* Ag2Au2Zn5 (space group C2/m, no. 12): r2SCAN meta-GGA EFG tensor eigenvalue V_zz for Ag 3.24 ×10²¹ V/m², asymmetry parameter η of the Ag EFG tensor 0.52
* Ca3Rh8In (space group R3m, no. 160): r2SCAN meta-GGA ΔE_f -0.38 eV/atom
* YCrB4 (space group Pbam, no. 55): r2SCAN meta-GGA EFG tensor eigenvalue V_zz for Y -2.71 ×10²¹ V/m², asymmetry parameter η of the Y EFG tensor 0.79, EFG tensor eigenvalue V_zz for Cr 2.39 ×10²¹ V/m², asymmetry parameter η of the Cr EFG tensor 0.57, size of the Cr NMR quadrupolar coupling C_Q 8.66 MHz, highest zero-field quadrupole resonance frequency of the Cr nuclei 4.55 MHz
* Ce3GaS6 (space group Cmc21, no. 36): r2SCAN meta-GGA average volume per atom 25.6 Å³/atom